Simulation summary

The band of the Si-O stretch of OH bonded to Si (mixed with the motion of the slab's own bonds; 3 modes per cell) at the reacting site after the step O-H* + HfI4 → O-HfI3* + HI on α-cristobalite SiO₂(101) with a single-silanol density of 4.9 nm⁻² (computational cell 1.6 nm² in area) was studied in GGA-PBEsol (remark: the product may have lower forms), where its mean length of the stretching bonds equals 1.631 Å.